compound  symmetry  system  functional  work function φ [eV]
La2Pd3Si5  Ibam  (101) surface  r²SCAN  3.78
Zr4Ni4GaGe2As  I-42m, tetragonal  (100)-oriented surface, no spin  r²SCAN  3.61
Pt5AlTe2  I4/mmm, tetragonal  (001)-oriented surface  r²SCAN+D4  3.97
Hf2ZnGe2As2  P-4m2, tetragonal  (111)-oriented surface  r²SCAN  4.30
CaPt3O6  Immm  (001) surface  r²SCAN  5.47
PtGa  P6/mmm, hexagonal  (0001)-oriented surface, another cut  r²SCAN  4.60
Bi2Nb10O7  I4/mmm, tetragonal  (001)-oriented surface  r²SCAN  3.55
Na4AgAu  P4/mcc, tetragonal  (110)-oriented surface  r²SCAN  2.48
Tb2Fe17C  C2/m, monoclinic  (001)-oriented surface  r²SCAN  3.76
Ti2Nb3Cu2  I4/mmm, tetragonal  (001)-oriented surface  r²SCAN  4.54
Ni4BeSi  C2/m  (11-2) surface, no spin  r²SCAN  5.06
Ag2Hg  Immm, orthorhombic  (101)-oriented surface  r²SCAN  4.47
DyPtAl  Pnma, orthorhombic  (210)-oriented surface  r²SCAN  3.69
ScRh2Ga9  I4/m, tetragonal  (110)-oriented surface  r²SCAN  4.15
OsBeGe  P4/nmm  (112) surface  r²SCAN  4.97
Zr2Al5Si  P21/m, monoclinic  (001)-oriented surface  r²SCAN  4.06
HfZrN  Cmmm, orthorhombic  (021)-oriented surface  r²SCAN  3.92
Tc5Si3  P63/mcm, hexagonal  (10-12)-oriented surface  r²SCAN  4.69
CuPd3O4  Pmna, orthorhombic  (121)-oriented surface  r²SCAN+rVV10  5.34
TiTa2  P-3m1, trigonal  (01-11)-oriented surface  r²SCAN+rVV10  4.76
Ag3SnGe3SiP6  I222, orthorhombic  (001)-oriented surface  r²SCAN+rVV10  4.68
Pt4HgZn3  Pmmm  (011) surface  r²SCAN  4.96
LiMgTi2TaC2O3  P21/m, monoclinic  (113)-oriented surface  r²SCAN  3.31
Hf2ZrB4  Immm, orthorhombic  (010)-oriented surface  r²SCAN  3.80